Computed values

1. Sn₂Ba₄As₅ in P2/m: PET-OMat-S (machine-learned potential) lowest optical phonon at the zone centre (negative if imaginary) -33.19 cm⁻¹